DFT results

At the r²SCAN level, SnPb$_4$STe$_4$ (I4/mmm, no. 139) (-0.8% uniaxial strain along [001]) shows a strain-induced change in total energy of 0.798 meV atom⁻¹ and a tension-positive uniaxial stress of -0.954 GPa.
At the MACE-MPA-0 (machine-learned potential) level, CuFeC$_5$N$_6$O (I4mm, no. 107) (+0.8% biaxial strain in the (110) plane) shows a strain-induced change in total energy of 0.435 meV atom⁻¹ and an average of the two in-plane principal stresses (tension taken as positive) of 0.419 GPa.
According to MACE-MPA-0+D3(BJ) (machine-learned potential), SeO$_2$ (selenium(IV) oxide) (Pmc2$_1$, no. 26) (+1.5% biaxial strain in the (100) plane) has a strain-induced change in total energy of 0.926 meV atom⁻¹ and an average of the two in-plane principal stresses (tension taken as positive) of 0.637 GPa.
At the SevenNet-0 (machine-learned potential) level, Ga$_6$InSb$_5$As$_2$ (R3m, no. 160) (+3% biaxial strain in the (0001) plane, other dimensions held) shows a strain-induced change in total energy of 14.77 meV atom⁻¹ and an average of the two in-plane principal stresses (tension taken as positive) of 2.506 GPa.
At the CHGNet 0.3.0 (machine-learned potential) level, intermetallic Ag$_5$Pd$_3$Al (Imm2, no. 44) (-2.4% biaxial strain in the (010) plane) shows a strain-induced change in total energy of 6.953 meV atom⁻¹ and an average of the two in-plane principal stresses (tension taken as positive) of -2.585 GPa.
At the SevenNet-l3i5 (machine-learned potential) level, HfRuGe (Pnma) (-0.5% biaxial strain in the (100) plane) shows a strain-induced change in total energy of 0.449 meV atom⁻¹ and an average of the two in-plane principal stresses (tension taken as positive) of -0.847 GPa.
According to r2SCAN+rVV10, Ga$_4$Pb$_4$GeS$_{12}$ (P-42$_1$c, no. 114) (+1.2% biaxial strain in the (001) plane) has a strain-induced change in total energy of 1.564 meV atom⁻¹ and an average of the two in-plane principal stresses (tension taken as positive) of 0.875 GPa.
At the PET-OMat-S (machine-learned potential) level, the cesium titanium selenide CsTiSe$_2$ (C2/c, no. 15) (-2% biaxial strain in the (100) plane) shows a strain-induced change in total energy of 2.844 meV atom⁻¹ and an average of the two in-plane principal stresses (tension taken as positive) of -0.604 GPa.
At the MACE-MPA-0+D3(BJ) (machine-learned potential) level, HP1-silicon(IV) sulfide (P2$_1$/c, no. 14) (-3.6% uniaxial strain along [001], other dimensions held) shows a strain-induced change in total energy of 7.508 meV atom⁻¹ and a tension-positive uniaxial stress of -2.982 GPa.
According to PBEsol, Zr$_2$N$_2$O (I4/mmm, no. 139) (+3% biaxial strain in the (100) plane) has a strain-induced change in total energy of 17.99 meV atom⁻¹ and an average of the two in-plane principal stresses (tension taken as positive) of 5.750 GPa.
At the SevenNet-l3i5 (machine-learned potential) level, Al$_2$NiCoIr$_2$Hf$_2$ (P-4m2, no. 115) (+1% uniaxial strain along [100]) shows a strain-induced change in total energy of -1.311 meV atom⁻¹ and a tension-positive uniaxial stress of -0.670 GPa.
At the PET-OMat-S (machine-learned potential) level, tetragonal RuTa (+0.75% uniaxial strain along [001]) shows a strain-induced change in total energy of 0.617 meV atom⁻¹ and a tension-positive uniaxial stress of 1.651 GPa.
According to Stillinger-Weber (force field), Zn$_2$Cd$_5$Se$_2$Te$_5$ (R3m, no. 160) (+2.4% uniaxial strain along [0001], other dimensions held) has a strain-induced change in total energy of 4.507 meV atom⁻¹ and a tension-positive uniaxial stress of 1.965 GPa.
According to PET-MAD-S 1.6 (machine-learned potential), the zirconium germanide Zr$_5$Ge$_3$ (P6$_3$/mcm, no. 193) (+1% biaxial strain in the (0001) plane) has a strain-induced change in total energy of 3.375 meV atom⁻¹ and an average of the two in-plane principal stresses (tension taken as positive) of 2.668 GPa.
According to r²SCAN, Cd$_3$PbSeTe$_3$ (Pmm2, no. 25) (+0.5% biaxial strain in the (001) plane) has a strain-induced change in total energy of 0.130 meV atom⁻¹ and an average of the two in-plane principal stresses (tension taken as positive) of 0.145 GPa.
According to GFN1-xTB (tight binding), BiSe2 (C2/m) (-2.4% uniaxial strain along [010]) has a strain-induced change in total energy of 2.514 meV atom⁻¹ and a tension-positive uniaxial stress of -1.468 GPa.